Computed values

1. silanol-terminated α-quartz SiO2(0001) slab (geminal SiOH: 9.7 nm⁻²), C atom (in a molecule with no bond to the surface; bonded to 3 H and N; one of 2 alike) of intact adsorbed HNMe2, at a coverage of 0.70/nm²: r2SCAN+rVV10 C-H bond distance 1.09 angstrom, C-N bond distance 1.47 angstrom, height along the surface normal, measured from the adsorbate-free slab's topmost heavy atom 2.1 angstrom